Q: What does TPSS give for Zr2Br5Cl3 (P1) (remark: doubtful: it includes the strain energy of another functional's geometry)?
A: The energy of mixing from ZrCl4 and ZrBr4 in the P2/c structure is 0.072 meV/atom.